DFT results

At the r²SCAN level, the (111) facet of triclinic LuWO4Cl (P-1) (terminated by LuO over OCl) shows an azimuthally averaged tensile surface stress of -0.1 N/m. According to r²SCAN, the (100) facet of tetragonal ScZrAl2 (P4/mmm) (terminated by half a layer of Al over ScZr) has an azimuthally averaged tensile surface stress of 1.2 N/m. According to r²SCAN, the (001) surface of D022 TaPd3 (I4/mmm) (ending in half a plane of Pd over TaPd) has an azimuthally averaged tensile surface stress of 2.6 N/m. At the r²SCAN level, the (100) surface of Mg4RhCu (I422) (ending in half a plane of RhCu over 2 Mg) shows an azimuthally averaged tensile surface stress of 0.8 N/m. At the r²SCAN level, the (110) facet of L12 MgAg3 (terminated by half a layer of Ag over MgAg) shows an azimuthally averaged tensile surface stress of 0.7 N/m. At the r²SCAN level, the (100) facet of orthorhombic BaPtCd2 (Cmcm) (terminated by BaPtCd2 over BaPtCd2) shows an azimuthally averaged tensile surface stress of 0.8 N/m. According to r2SCAN+rVV10, the (001) surface of BiSeBr (Pnma) (ending in Br over Bi) has an azimuthally averaged tensile surface stress of 0.0 N/m. According to r²SCAN, the (310) surface of β-Zr (Im-3m) (ending in Zr over Zr) has an azimuthally averaged tensile surface stress of 0.7 N/m. According to r2SCAN+rVV10, the (20-1) surface of RbSb2 (C2/m) (ending in Rb over Sb) has an azimuthally averaged tensile surface stress of 0.2 N/m. At the r²SCAN level, the (001) facet of orthorhombic YVO4 (Cmcm) (terminated by half a layer of Y over O) shows an azimuthally averaged tensile surface stress of -0.3 N/m. According to r2SCAN+rVV10, the (110) surface of C12H8N4S4Zn (C2/c) (ending in H over S (out of CS), S, C (out of CS), S and C) has an azimuthally averaged tensile surface stress of 0.1 N/m. At the r²SCAN level, the (100) surface of CuPS3 (P42/mnm) (ending in 2 S over S) shows an azimuthally averaged tensile surface stress of 0.0 N/m.